DFT results

| compound | space group | case | method | result |
|---|---|---|---|---|
| PtSe2 | - | sheet, +1.5% biaxial strain in its plane | DFT-PBEsol | ionization energy 5.71 eV |
| Li3Fe3NiO8 | R-3m | - | DFT-r2SCAN | energy of formation -1.72 eV/atom |